First-principles data

crystal; symmetry; case; theory; remark; result
Pt₈Ni (211) surface; I4/mmm, #139; -; r2SCAN; -; E_vac − EF 5.16 eV
B₁₆PoSe₁₅; Cm, #8; -; r2SCAN+D4; -; ΔEf -0.18 eV atom⁻¹
stillwellite-type BaBAsO₅ (101̄0) surface; -; -; r2SCAN+rVV10; -; surface energy σ 0.66 J/m2
V₂CsBr₆; P3̄1m, #162; -; r2SCAN+rVV10; -; ΔEf -1.40 eV atom⁻¹
In₄AgCa (112) surface; Cmcm, #63; -; r2SCAN; -; E_vac − EF 3.98 eV
double perovskite MoNiBa₂O₆; Fm3̄m, #225; -; r2SCAN+U; -; "shear modulus 77 GPa; E 195 GPa"
TlPt2S3; P-3m1; neutral S vacancy; HSE06; -; change in net magnetic moment per vacancy 0.00 Bohr magnetons
NiGa₇B₈F₃₂ (001) surface; P1, #1; -; r2SCAN; perhaps lowered by a distortion; surface energy σ 0.12 J/m2
TaBa₃As₃O; Pnma, #62; Sn incorporated on the As sublattice; the study of a defect (r2SCAN+rVV10, along one configuration coordinate); -; "defect luminescence FWHM at room temperature 0.25 eV; defect Huang-Rhys factor S 8.4"
LiRb₂PO₄; Cmc2₁, #36; -; r2SCAN; -; "self-trapped hole (STH) level above Ev 2.16 eV; EST (hole) 0.82 eV"
GaIrEr (100) surface; Pnma, #62; -; r2SCAN; -; E_vac − EF 2.86 eV
Ca2BiCrO6; Cmc21; -; r2SCAN; -; volume 14.5 Å3/atom
pyrochlore Y₂Ge₂O₇; -; -; r2SCAN+rVV10; -; "shear modulus 126 GPa; E 318 GPa"
Mn3Pd9Ga3Al; P4/mmm; -; r2SCAN; -; ΔEf -0.61 eV atom⁻¹
Mo₈ZnCa₇Sr₈Ba₈O₄₈; F4̄3m, #216; -; r2SCAN; -; net spin moment 0.00 μB/atom
AgIn3P2Te2; P-4m2; -; r2SCAN+rVV10; -; "density 5.47 g/cm3; signed distance to the hull of all other phases (positive above) 25 meV/atom; cohesion energy 3.22 eV atom⁻¹"
thortveitite (Sc2Si2O7); C2/m; -; HSE06 (on a learned potential's structures, which DFT didn't relax again where its forces were small, with any size correction from that potential's own relaxations, and in HSE06's lattice); -; lowest barrier to long-range interstitial H migration with the HSE06 hybrid functional 0.935 eV
BiSc₂Se; R3̄m, #166; -; r2SCAN+rVV10; -; ΔEf -1.31 eV atom⁻¹
BiTh2N2; I4/mmm; (105) surface; r2SCAN; -; E_vac − EF 3.24 eV
Au₂Sr₅O₈ (101) surface; I4/mmm, #139; -; r2SCAN+rVV10; may be polar; surface energy σ 1.45 J/m2
alacranite (As8S9); P2/c; (111) surface; r2SCAN+rVV10; -; surface energy σ 0.17 J/m2
Y2CuGeBi; P63/mmc; (20-23) surface; r2SCAN; -; surface energy σ 1.15 J/m2
1T-CrTe₂; -; orbitals: Cr Te; r2SCAN+rVV10; -; "Cr s fraction of N(EF) for the isolated layer 0.00 %; Cr-d fraction of N(EF) for the isolated layer 28 %; Te s fraction of N(EF) for the isolated layer 1 %; Te p-orbital character of the states at EF in the freestanding monolayer 67 %"
OsZrSi (112) surface; Pnma, #62; -; r2SCAN; -; surface energy σ 2.27 J/m2